Calculated properties

compound, functional, remark, log10 of the high-pressure-limit rate constant (cm³ molecule⁻¹ s⁻¹) at 100 °C, log10 of the high-pressure-limit rate constant (cm³ molecule⁻¹ s⁻¹) at 200 °C, log10 of the high-pressure-limit rate constant (cm³ molecule⁻¹ s⁻¹) at 300 °C, log10 of the high-pressure-limit rate constant (cm³ molecule⁻¹ s⁻¹) at 400 °C
ligand redistribution ZrHF3(g) + SiH4(g) → ZrH2F2(g) + SiH3F(g), transition-state theory with Eckart tunneling on CCSD(T)//ωB97X-D3(BJ), "not checked against measurements; its basis overbinds saddles with such heavy atoms, so the barrier is probably too low", -27.2, -24.3, -22.3, -21.0